{"formula": "trigonal Zr4Bi4BaRb5CsO18", "sg": "No. 156", "xc": "r²SCAN", "energy of formation [eV per atom]": -2.4}